Calculated properties

When a Si-for-As substitution paired with Ga on the As site in zinc blende AsGa (charge 0, spin 1/2, about C1 symmetry, nucleus: Ga with 1 Ga at 2.39 Å and 3 As at 2.43 to 2.49 Å, 2.39 Å from the atom with the most spin) is calculated with PBEsol on HSE06 geometries (remark: sensitive to the k-mesh; rough, as it's sensitive to the k-mesh; the isotropic part lacks core polarization), the isotropic ⁶⁹Ga hyperfine coupling a is -37.7 MHz and the axial ⁶⁹Ga hyperfine coupling b (A∥ = a + 2b) is -0.56 MHz.
When N on Ga's site in wurtzite GaN [P63mc] (charge -2, spin 1, about C1 symmetry, nucleus: Ga with 4 N at 1.91 to 1.93 Å, 2.69 Å from the atom with the most spin) is calculated with r2SCAN on HSE06 geometries (remark: the state is in doubt; the ground state is unsure; the isotropic part lacks core polarization; in a test radical the isotropic part was over 25% off the all-electron value), the isotropic ⁶⁹Ga hyperfine coupling a is 163 MHz and the axial ⁶⁹Ga hyperfine coupling b (A∥ = a + 2b) is 11.7 MHz.
We ran r2SCAN on HSE06 geometries on F on O's site next to Li on Ga's site in β-Ga2O3 [C2/m] (charge +1, spin 1, on the Ga site with 4 O at a mean 1.84 Å and the O site with 3 Ga at a mean 1.91 Å, about Cs symmetry, nucleus: Ga with 4 O at 1.82 to 1.89 Å, 1.89 Å from the atom with the most spin, mean of 2 alike) (remark: the isotropic part lacks core polarization; in a test radical the isotropic part was over 25% off the all-electron value) and found that its isotropic ⁶⁹Ga hyperfine coupling a is -40.2 MHz and its axial ⁶⁹Ga hyperfine coupling b (A∥ = a + 2b) is 0.68 MHz.
We ran DD-PBE0 on HSE06 geometries on a Si-for-Al substitution paired with a Ga-for-Al substitution in corundum (Al$_2$O$_3$) (charge 0, spin 1/2, about C3 symmetry, nucleus: Ga with 3 O at 1.96 Å, part of the defect and with the most spin) (remark: this charge is never the stable one; the isotropic part lacks core polarization) and found that its isotropic ⁶⁹Ga hyperfine coupling a is 9267 MHz and its axial ⁶⁹Ga hyperfine coupling b (A∥ = a + 2b) is 7.41 MHz.
We ran HSE06 hybrid DFT on Hg on Ga's site in zinc-blende GaP [F-43m] (charge 0, spin 1/2, about Cs symmetry, nucleus: Ga with 4 P at 2.33 to 2.37 Å, 2.33 Å from the atom with the most spin) (remark: probably depends on the cell's size; sensitive to the k-mesh; the isotropic part lacks core polarization) and found that its isotropic ⁶⁹Ga hyperfine coupling a is -35.0 MHz and its axial ⁶⁹Ga hyperfine coupling b (A∥ = a + 2b) is -1.06 MHz.